Simulation summary

1. trigonal HfTiVN₃ in P3m1, trigonal: PET-OMAD-S (machine-learned potential) shear modulus (Hill average) 140.7 GPa, Young's modulus (Hill average) 357.6 GPa, elastic constant C11 427.3 GPa, elastic constant C12 146.1 GPa, elastic constant C13 199.1 GPa, elastic constant C33 397.2 GPa
2. tetragonal Ag₂NiSn in P4/nmm, tetragonal, +1% biaxial strain parallel to (110): GGA-PBEsol (remark: doubtful) energy relative to the unstrained cell 1.269 meV/atom